DFT results

one extra Cu atom in 7% F fluorosilicate glass (SiOF), -1 charge state, Fermi level at the middle of the gap, averaged over supercells using the most stable site in each by r²SCAN+rVV10 on r²SCAN geometries (remark: not checked against measurements; the glass is a bond-switching model) → solution energy with respect to elemental bulk Cu 4.70 eV, E_sol vs. isolated Cu atom 0.57 eV
an extra Pb atom in organosilicate glass (SiCOH) with two methyl groups to three Si, charge 0, mean over cells' lowest sites by r2SCAN meta-GGA (remark: not checked against measurements; the glass is a bond-switching model) → solution energy with respect to elemental bulk Pb 2.26 eV, E_sol vs. isolated Pb atom -0.56 eV
single interstitial Mo atom in a-GeO2, +3 charge state, Fermi level at the middle of the gap, averaged over supercells using the most stable site in each by DD-PBE0 on r²SCAN geometries (remark: not checked against measurements; a learned potential made the glass) → E_sol vs. isolated Mo atom -5.08 eV
Cu [#225], substitutional Na by optB86b-vdW on r²SCAN geometries (remark: not checked against measurements) → Na defect formation energy (reference: elemental bulk Na) 1.45 eV
single interstitial Co atom in a-InGaZnO4, +3 charge state, Fermi level at the middle of the gap, averaged over supercells using the most stable site in each by HSE06 on r²SCAN geometries (remark: not checked against measurements; a learned potential made the glass) → E_sol vs. isolated Co atom -6.00 eV
an extra Cu atom in hydrogenated amorphous silicon nitride (SiN:H) with 20% H, charge +2, Fermi level at mid-gap, mean over cells' lowest sites by DD-PBE0 on r²SCAN geometries (remark: not checked against measurements; the glass is a bond-switching model; the glass settled further in some cells; the guest binds to a flaw of the glass in some cells) → E_sol vs. isolated Cu atom 0.19 eV
titanium silicide (Ti5Si3) [#193], Pt replacing Si by PBEsol on r²SCAN geometries (remark: not checked against measurements; a lower electronic state may exist) → solution energy of Pt relative to bulk Pt and bulk Si 0.65 eV
an extra In atom in amorphous SiO2 of low density, charge +2, Fermi level at mid-gap, mean over cells' lowest sites by DD-PBE0 on r²SCAN geometries (remark: not checked against measurements; the glass is a bond-switching model) → E_sol vs. isolated In atom 0.56 eV
single interstitial Mg atom in a-W2C, initially placed in the largest voids and relaxed, averaged over sites by PBEsol on r²SCAN geometries (remark: not checked against measurements; a learned potential made the glass) → solution energy with respect to elemental bulk Mg 0.89 eV
an extra K atom in organosilicate glass (SiCOH) with CH2 as a quarter of its bridges, charge +1, Fermi level at mid-gap, mean over cells' lowest sites by r2SCAN meta-GGA (remark: not checked against measurements; the glass is a bond-switching model) → solution energy with respect to elemental bulk K -1.58 eV, E_sol vs. isolated K atom -2.42 eV
TiSi2 [Fddd], Ni on Ti's site, rich limits set by the pure elements or spontaneous vacancies, ignoring other compounds by PBEsol on r²SCAN geometries (remark: not checked against measurements) → heat of solution of bulk nickel at the Ti-rich limit 2.08 eV, heat of solution of bulk nickel at the Si-rich limit 0.07 eV
iridium silicide (IrSi) [#62], O bound to the Si vacancy, O uptake from H2O with H2 evolution, at a site bordered by 2 Si and 1 Ir, counting the cost of creating the vacancy by moving one Si to its elemental phase by PBEsol on rescaled r²SCAN geometries (remark: not checked against measurements) → heat of solution without zero-point correction 5.17 eV, ZPE-corrected solution energy (ZPE from r2SCAN) 4.94 eV
tungsten silicide (WSi2) [#139], In replacing W, Δμi ≤ 0 and vacancy E_f ≥ 0 as the only bounds on the rich limits, no limits from other compounds by PBEsol on r²SCAN geometries (remark: not checked against measurements; may not be converged with the cell's size) → heat of solution of bulk indium at the W-rich limit 5.23 eV, heat of solution of bulk indium at the Si-rich limit 3.89 eV
Al3O3N in non-crystalline form, one H2O molecule, lowest-energy site in one cell, centered 2 Å from the nearest atom of the pristine glass, shortest contact H–O 1.42 Å by PBE0-D3(BJ) on r²SCAN+rVV10 geometries (remark: not checked against measurements; a learned potential made the glass; bonds of the glass change; for the intact gas, which may also react with the glass) → binding energy of the dissolved species in the host (free gas as zero, negative if bound) -0.45 eV
interstitial Na atom in organosilicate glass (SiCOH) with one methyl per three Si atoms, +1 charge state, Fermi level at the middle of the gap, averaged over supercells using the most stable site in each by HSE06 on r²SCAN geometries (remark: not checked against measurements; the glass is a bond-switching model) → E_sol vs. isolated Na atom -2.62 eV
intermetallic AuAl2 [#225], C bound to the Al vacancy, C next to 4 Al and 1 Au, host Au displaced off the lattice sites, including the vacancy's formation, C taken from CH4 with release of H2, removed Al referred to the pure element by RPBE on rescaled r²SCAN geometries (remark: not checked against measurements) → heat of solution without zero-point correction 4.88 eV, ZPE-corrected solution energy (ZPE from r2SCAN) 4.31 eV